Calculations on HfCp2Me2 adsorbed on bare β-Mo2N(001) (coverage 0.69 per nm², intact) with vdW-DF2 (remark: partly dissociated, with a bond stretched by over 18%; the surface is metastable, as it has a lower form) yield a length of the shortest adsorbate-to-surface Hf-Mo bond of 2.97 Å. Calculations on Hf(OEt)4 adsorbed on bare Mo(110) (coverage 0.65 per nm², intact) with vdW-DF2 yield a length of the shortest adsorbate-to-surface Hf-Mo bond of 2.88 Å.